DFT results

niobium disilicide (NbSi$_{2}$) in P6$_{2}$22, vacancy-mediated migration of calcium, on Si's site, paired with a vacancy of Si by r2SCAN (remark: this method missed its lab check) -> activation energy of diffusion at a fixed vacancy concentration 0.40 eV
RuAl in Pm-3m, Cr migration by the vacancy mechanism, on Al's site, paired with a vacancy of Al by optB86b-vdW on r2SCAN geometries (remark: the same calculation in r2SCAN missed its lab check; the vacancy wasn't relaxed in its final electronic state) -> activation energy of diffusion at a fixed vacancy concentration 3.35 eV
IrAl in Pm-3m, Ge migration by the vacancy mechanism, on Ir's site, paired with a vacancy of Ir by RPBE on r2SCAN geometries (remark: the same calculation in r2SCAN missed its lab check; an upper bound) -> activation energy of diffusion at a fixed vacancy concentration 4.07 eV
Os-Al compound OsAl in Pm-3m, vacancy-mediated migration of palladium, on Al's site, paired with a vacancy of Al by r2SCAN (remark: this method missed its lab check; a lower, disordered structure isn't counted; an upper bound) -> activation energy of diffusion at a fixed vacancy concentration 3.70 eV
cobalt disilicide (CoSi$_{2}$) in Fm-3m, vacancy-mediated migration of chromium, on Co's site, paired with a vacancy of Co by RPBE on r2SCAN geometries (remark: the same calculation in r2SCAN missed its lab check; an upper bound) -> activation energy of diffusion at a fixed vacancy concentration 1.27 eV
Ru-Ti compound RuTi in Pm-3m, vacancy-mediated migration of tantalum, on Ti's site, paired with a vacancy of Ti by PBEsol on r2SCAN geometries (remark: the same calculation in r2SCAN missed its lab check) -> activation energy of diffusion at a fixed vacancy concentration 3.24 eV
zirconium disilicide (ZrSi$_{2}$) in Cmcm, vacancy-mediated migration of molybdenum, on Zr's site, paired with a vacancy of Zr, axes c < a < b by PBEsol on r2SCAN geometries (remark: the same calculation in r2SCAN missed its lab check; an upper bound) -> activation energy of diffusion at a fixed vacancy concentration 4.56 eV
IrO2 in P42/mnm, Na migration by the vacancy mechanism, on Ir's site, paired with a vacancy of Ir by RPBE on r2SCAN geometries (remark: the same calculation in r2SCAN missed its lab check; a structure wasn't relaxed in its final electronic state; a saddle isn't fully relaxed) -> activation energy of diffusion at a fixed vacancy concentration 3.50 eV